solid Zr(C15H28N3)(hmds)(NMe2)2 (C15H28N3 has SMILES CN(C)C(=NC1CCCCC1)[N-]C1CCCCC1), molecular crystal, space group P-1, Z = 2 in the primitive cell | rev-vdW-DF2 | mean Zr-N bond length 2.175 Å | shortest intermolecular hydrogen–hydrogen contact distance 2.09 Å | nearest C–H distance between neighboring molecules 2.80 Å | shortest intermolecular carbon–carbon contact distance 3.64 Å
Zr4Al3 in P6/mmm, #191, substitutional C (C_Al) in the off-centre configuration | LAK + defect scattering theory (remark: not checked against measurements; another form has nearly the same energy) | Δρ0,avg/c in the dilute limit 18.7 μΩ cm per at.%